tetragonal Br4 Cs1 Fe1 (space group I41/a, no. 88)
functional: r2SCAN+rVV10
net magnetic moment μ: 0.00 Bohr magnetons per atom

orthorhombic Eu3 Li4 Sb4 (space group Immm, no. 71)
functional: r2SCAN
net magnetic moment μ: 1.88 Bohr magnetons per atom

hexagonal Al1 Ni4 Si1 (space group P-6, no. 174)
functional: r2SCAN
net magnetic moment μ: 0.00 Bohr magnetons per atom

KBe2AlF8 (space group C2/m)
functional: r2SCAN
net magnetic moment μ: 0.00 Bohr magnetons per atom